We ran DFT-PBE on the (0001) Mn3Sn surface (space group P6_3/mmc) (4.3 Å film) and found that its mean distance to the nearest neighbour is 2.658 Å, its distance between the film's outermost nuclei is 2.955 Å and its shortest distance between two atoms is 2.624 Å. When InGaSSe (space group R3m) is calculated with PET-OMAD-S+D3(BJ) (machine-learned potential), the shear modulus (Hill average) is 17.70 GPa, the Young's modulus (Hill average) is 45.25 GPa, the elastic constant C11 is 87.14 GPa, the elastic constant C12 is 29.33 GPa, the elastic constant C13 is 16.93 GPa and the elastic constant C33 is 37.12 GPa. We ran DFT-PBEsol on Ge3SnSi2N8 (space group Pm) (remark: doubtful) and found that its formation energy is -0.38 eV per atom. We ran DFT-HSE06 on a (10-10)-oriented slab of CdSe (about 8 Å thick, with Te for the outermost Se) and found that its electron affinity is 3.83 eV. We ran DFT-PBE on wurtzite AlN (space group P63mc) and found that its lattice constant a is 3.129 Å and its lattice constant c is 5.016 Å. Experiment gives it a = 3.11, c = 4.98 Å (2H). When the (110) surface of Sc2InAl2N5 (space group C2/m) (11.7 Å film) is calculated with PET-OMAD-S (machine-learned potential), the surface energy is 2.31 J/m². When the (11-20) PbHgS2 surface (space group R3m) (8.2 Å film) is calculated with DFT-PBEsol, the electron affinity is 3.89 eV. When a (001)-oriented slab of KI (about 11 Å thick) is calculated with optB88-vdW, the electron affinity is 1.42 eV.